Calculated properties

Crystal	Space group	Theory	Cell volume per atom [A^3/atom]
monoclinic Hf4Zr2C3N3	Cm, no. 8	DFT-r2SCAN	12.2